Computed values

compound & symmetry & case & theory & remark & result \\
\hline
CdZn3STe3 & R3m & - & PET-MAD-S 1.6 (machine-learned potential) & - & volume 27.6 Å³/atom \\
L12-ordered Au$_{3}$Cu & - & applied [110]–[001] shear of +2.4% & EAM (force field) & without LO-TO splitting & highest zone-center phonon frequency 176 cm-1 \\
La3RuZn2 & P4/mmm & -0.8% biaxial strain in the (001) plane & AM05 & - & calculated band gap 0.00 eV \\
RuAl$_{2}$ & I4/mmm & - & r2SCAN & - & volume 13.7 Å³/atom \\
LaScCu2O2Te2 & #99 & - & TASK & - & mean electron effective mass 0.98 m_e \\
NiAlSb & F$\bar{4}$3m & - & HISS & - & volume 16.8 Å³/atom \\
CoAlGe & P4/nmm & under biaxial strain of +2% in the (110) plane, other dimensions fixed & r2SCAN & - & density of states within about 0.2 eV of the Fermi level 0.340 states/eV per atom; spin polarisation near the Fermi level 14.48 %; largest spin moment on one atom 0.705 μB; energy relative to the unstrained cell 11.46 meV/atom; mean in-plane stress, positive in tension 6.169 GPa \\
In$_{2}$AlN$_{3}$ & P3m1 & at 10 GPa & r2SCAN & - & volume 13.1 Å³/atom \\
Z-phase NbCrN & - & - & PBEsol+DMFT & - & largest lasting moment of a d shell in the paramagnet 0.116 μB; largest instantaneous moment of a d shell 1.917 μB; mass enhancement of the quasiparticles 1.223 \\
Ti$_{4}$PtLi & P4/mmm & - & r2SCAN & without LO-TO splitting & highest zone-center phonon frequency 389 cm-1 \\
Cd$_{3}$ZnSeTe$_{3}$ & Pmm2 & - & r2SCAN & - & mean electron effective mass 0.10 m_e \\
NiAuPb2 & P-3m1 & -2.4% biaxial strain in the (10-10) plane & HSE06 & - & volume 21.4 Å³/atom \\
Pd$_{3}$AgAu$_{2}$O$_{6}$ & P2/m & - & r2SCAN & - & density of states within about 0.4 eV of the Fermi level 0.260 states/eV per atom; highest zone-centre vibration of the computed cell 596.2 cm⁻¹; energy of mixing from PdAgO2 and PdAuO2 in the Pmmm structure -24.89 meV/atom \\
beta-tin & - & - & PET-OMat-S (machine-learned potential) & - & lowest optical phonon at the zone centre (negative if imaginary) 59.23 cm⁻¹ \\
Na2HfZr3N6 & Cm & - & r2SCAN & - & volume 12.8 Å³/atom \\
Mg$_{2}$AuGaSe$_{4}$ & I$\bar{4}$2m & at 4 GPa & PBEsol & - & volume 23.5 Å³/atom \\
K$_{2}$InBiBr$_{6}$ & R3 & - & LDA & - & volume 35.6 Å³/atom \\
Ba$_{6}$Sr$_{2}$MgCa$_{3}$ & Imm2 & - & PBEsol & - & bulk modulus 12 GPa \\
HfReS$_{2}$Te$_{2}$ & P3m1 & - & vdW-DF & - & formation energy -0.60 eV/atom \\
Ba$_{2}$PdLi & R3m & in the Ba$_{2}$NiLi lattice & TPSS & - & calculated band gap 0.00 eV \\
Sc$_{2}$PS & C2/m & - & r2SCAN & - & density of states within about 0.4 eV of the Fermi level 0.377 states/eV per atom; highest zone-centre vibration of the computed cell 359.6 cm⁻¹ \\
Ba$_{2}$TlTaO$_{6}$ & Fm$\bar{3}$m & - & BEEF-vdW & - & highest zone-centre vibration of the computed cell 763.6 cm⁻¹ \\
LiGaSeS & I2$_{1}$2$_{1}$2$_{1}$ & - & HSEsol & - & calculated band gap 3.69 eV \\
Sr$_{4}$CoAu & P4/mmm & - & HSEsol & - & net magnetic moment 0.29 μB/atom \\